Simulation summary

With HSE06 ΔSCF on r2SCAN geometries, we obtain for a Zn atom (with a share of the trapped electrons; neighbours O at 1.99, 2.02 and 2.13 Å; nearest metal Zn at 2.50 Å; 1.62 Å from the defect) at an O vacancy (charge 0; the missing O was bonded to 1 In and 2 Zn; nearest metals Zn at 1.6 Å, Zn at 1.6 Å, In at 2.1 Å, Zn at 2.8 Å and In at 3.0 Å) in amorphous In-Ga-Zn-O (In:Ga:Zn = 1:1:2) (remark: not checked against measurements; a learned potential made the glass) a ΔE$_B$(Zn 2p) with respect to the pristine-film Zn average of -0.21 eV.
With r2SCAN ΔSCF, we obtain for a Zn atom (neighbours O at 1.99, 2.01 and 2.06 Å; H at 1.56 Å; nearest metal Zn at 2.88 Å; 1.56 Å from the defect) at interstitial H (charge -1; as H on metal; nearest metals Zn at 1.6 Å, Zn at 2.4 Å, Zn at 2.4 Å, Zn at 2.7 Å and Zn at 3.2 Å) in amorphous InZnO_x (In/Zn = 1/3) (remark: not checked against measurements; a learned potential made the glass; usually not the lowest form at this charge; includes a lasting rearrangement of the glass; without the cell's charged background, about 0.2 eV higher per unit of positive charge) a ΔE$_B$(Zn 2p) with respect to the pristine-film Zn average of 0.26 eV.
With LAK ΔSCF on r2SCAN geometries, we obtain for a Zn atom (neighbours O at 1.89, 1.92, 1.98 and 2.06 Å; nearest metal Zn at 3.00 Å; 2.43 Å from the defect) at interstitial H (charge +1; as a hydroxyl; nearest metals Ga at 2.3 Å, Zn at 2.4 Å, Ga at 2.4 Å, Ga at 2.6 Å and Zn at 2.7 Å) in amorphous GaZnO_x (Ga/Zn = 1/2) (remark: not checked against measurements; a learned potential made the glass; without the cell's charged background, about 0.2 eV higher per unit of positive charge) a ΔE$_B$(Zn 2p) with respect to the pristine-film Zn average of 0.08 eV.
With LAK ΔSCF on r2SCAN geometries, we obtain for a Zn atom (neighbours O at 1.93, 1.94, 2.09 and 2.19 Å; nearest metal Zn at 2.80 Å; 3.3 Å from the defect) at an O vacancy (charge +2; the missing O was bonded to 4 Zn; nearest metals Zn at 2.0 Å, Zn at 2.2 Å, Zn at 2.6 Å, Zn at 2.9 Å and Zn at 3.3 Å) in amorphous Ga-Zn oxide (Ga:Zn = 1:5) (remark: not checked against measurements; a learned potential made the glass; without the cell's charged background, about 0.2 eV higher per unit of positive charge) a ΔE$_B$(Zn 2p) with respect to the pristine-film Zn average of 0.63 eV.
Calculations on a Zn atom (neighbours O at 1.91, 1.95, 1.96 and 2.07 Å; nearest metal Zn at 2.78 Å) in amorphous InZnO_x (In/Zn = 1/2) (defect-free, melt-quenched sample 4) with HSE06 ΔSCF on r2SCAN geometries (remark: not checked against measurements; a learned potential made the glass) yield a ΔE$_B$(Zn 2p) with respect to the pristine-film Zn average of -0.05 eV.
With LAK ΔSCF on r2SCAN geometries, we obtain for a Zn atom (with a share of the trapped electrons; neighbours O at 1.96, 2.02 and 2.04 Å; nearest metal In at 2.55 Å; 2.52 Å from the defect) at an O vacancy holding one H (charge -1; as H on metal; the missing O was bonded to 4 Zn; nearest metals Zn at 1.9 Å, Zn at 1.9 Å, Zn at 2.0 Å, Zn at 2.5 Å and In at 3.0 Å) in amorphous InZnO_x (In/Zn = 1/5) (remark: not checked against measurements; a learned potential made the glass; it may ionize in a larger cell; metals trap two of the electrons, and in HSE06 such forms are almost never as stable as charge +1; without the cell's charged background, about 0.2 eV higher per unit of positive charge) a ΔE$_B$(Zn 2p) with respect to the pristine-film Zn average of 0.11 eV.
With HSE06 ΔSCF on r2SCAN geometries, we obtain for a Zn atom (with a share of the trapped electrons; neighbours O at 1.89 and 1.95 Å; nearest metal Zn at 2.56 Å; 1.77 Å from the defect) at an O vacancy with one H 3.7 Å away (charge -1; as H on metal; the missing O was bonded to 1 In and 2 Zn; the metals nearest to the vacant site are In at 1.7 Å, Zn at 1.8 Å, Zn at 1.9 Å, Zn at 2.5 Å and Zn at 3.2 Å) in low-density a-InGaZnO$_4$ (ρ = 5.24 g/cm³) (remark: not checked against measurements; a learned potential made the glass; metals trap two of the electrons, and in HSE06 such forms are almost never as stable as charge +1; without the cell's charged background, about 0.2 eV higher per unit of positive charge) a ΔE$_B$(Zn 2p) with respect to the pristine-film Zn average of 0.11 eV.
Calculations on a Zn atom (with a share of the trapped electrons; neighbours O at 1.94, 2.05 and 2.08 Å; nearest metal Zn at 2.41 Å; 1.74 Å from the defect) at an O vacancy with one H 3.7 Å away (charge -1; as H on metal; the missing O was bonded to 1 In and 2 Zn; the metals nearest to the vacant site are Zn at 1.7 Å, In at 1.8 Å, Zn at 1.8 Å, Zn at 3.0 Å and In at 3.4 Å) in amorphous InZnO_x (In/Zn = 2/1) with LAK ΔSCF on r2SCAN geometries (remark: not checked against measurements; a learned potential made the glass; it may ionize in a larger cell; metals trap two of the electrons, and in HSE06 such forms are almost never as stable as charge +1; without the cell's charged background, about 0.2 eV higher per unit of positive charge) yield a ΔE$_B$(Zn 2p) with respect to the pristine-film Zn average of -0.25 eV.
With r2SCAN ΔSCF, we obtain for a Zn atom (neighbours O at 1.83, 1.89 and 1.99 Å; nearest metal Zn at 2.82 Å; 2.47 Å from the defect) at an O vacancy (charge +2; the missing O was bonded to 1 Ga and 3 Zn; nearest metals Zn at 2.0 Å, Zn at 2.5 Å, Zn at 2.8 Å, Zn at 2.8 Å and Ga at 3.0 Å) in amorphous In-Ga-Zn-O (In:Ga:Zn = 1:3:6) (remark: not checked against measurements; a learned potential made the glass; includes a lasting rearrangement of the glass; without the cell's charged background, about 0.2 eV higher per unit of positive charge) a ΔE$_B$(Zn 2p) with respect to the pristine-film Zn average of 1.07 eV.
Calculations on a Zn atom (neighbours O at 1.99, 2.04, 2.04, 2.07 and 2.08 Å; nearest metal Ga at 2.94 Å) in amorphous In-Ga-Zn oxide (In:Ga:Zn = 1:4:1) (defect-free, quenched sample 5) with LAK ΔSCF on r2SCAN geometries (remark: not checked against measurements; a learned potential made the glass) yield a ΔE$_B$(Zn 2p) with respect to the pristine-film Zn average of -0.64 eV.
With HSE06 ΔSCF on r2SCAN geometries, we obtain for a Zn atom (with a share of the trapped electrons; neighbours O at 1.92, 2.04 and 2.37 Å; nearest metal Ga at 2.51 Å; 3.38 Å from the defect) at interstitial H (charge -1; as a hydroxyl; nearest metals Zn at 2.5 Å, Ga at 2.5 Å, Zn at 2.5 Å, Ga at 2.6 Å and Ga at 3.0 Å) in amorphous GaZnO_x (Ga/Zn = 1/1) (remark: not checked against measurements; a learned potential made the glass; metals trap two of the electrons; includes a lasting rearrangement of the glass; without the cell's charged background, about 0.2 eV higher per unit of positive charge) a ΔE$_B$(Zn 2p) with respect to the pristine-film Zn average of -0.09 eV.
With r2SCAN ΔSCF, we obtain for a Zn atom (neighbours O at 1.90, 1.96, 1.98 and 1.98 Å; nearest metal In at 3.06 Å; 2.43 Å from the defect) at interstitial H (charge +1; as a hydroxyl; nearest metals Zn at 2.4 Å, Zn at 2.4 Å, In at 2.6 Å, Ga at 2.7 Å and In at 2.9 Å) in amorphous In-Ga-Zn-O (In:Ga:Zn = 5:1:6) (remark: not checked against measurements; a learned potential made the glass; without the cell's charged background, about 0.2 eV higher per unit of positive charge) a ΔE$_B$(Zn 2p) with respect to the pristine-film Zn average of 0.29 eV.
With LAK ΔSCF on r2SCAN geometries, we obtain for a Zn atom (neighbours O at 1.96, 1.98, 2.09, 2.13 and 2.17 Å; nearest metal In at 2.85 Å) in amorphous In-Ga-Zn-O (In:Ga:Zn = 2:1:2) (defect-free, melt-quenched sample 7) (remark: not checked against measurements; a learned potential made the glass) a ΔE$_B$(Zn 2p) with respect to the pristine-film Zn average of -0.35 eV.